r2SCAN gives Ru4Zn2Si3 [P4/mmm] a ΔE_f of -0.49 eV per atom.

r2SCANh gives RhVO4 [P21] a ΔE_f of -1.87 eV per atom.

r2SCAN predicts that Ir3NbTi [I4mm] has a ΔE_f of -0.59 eV per atom.

r2SCAN predicts that Pt4Si7 [R-3m] has a ΔE_f of -0.48 eV per atom.

r2SCAN predicts that CsIr2Ge2 [I4/mmm] has a ΔE_f of -0.32 eV per atom.

r2SCAN predicts that V2Co2O7 [P-1] has a ΔE_f of -2.06 eV per atom.

PBEsol predicts that Al3Ga5GeO14 [P1] has a ΔE_f of -2.26 eV per atom.

r2SCAN predicts that SnHf2O5 [P2_1/c] has a ΔE_f of -3.17 eV per atom.

HSEsol predicts that CdZn15Ge15Sb32Po [P-4] has a ΔE_f of -0.02 eV per atom.

r2SCAN predicts that Ru9Li [P-6m2] has a ΔE_f of 0.06 eV per atom.

PBEsol predicts that In4Zr5 [I4/mmm] has a ΔE_f of -0.29 eV per atom.

HSEsol predicts that Mg24IrN15 [R-3] has a ΔE_f of -0.71 eV per atom.

r2SCAN+rVV10 predicts that Ra2InSb2F [P212121] has a ΔE_f of -1.71 eV per atom.

r2SCAN gives LaPtThN3 [Imm2] a ΔE_f of -1.30 eV per atom.

r2SCAN+D4 predicts that LiC32O4N2H33 [P1] has a ΔE_f of -0.14 eV per atom.

r2SCAN+rVV10 gives Hf4CsGe4Te4 [Cmmm] a ΔE_f of -0.85 eV per atom.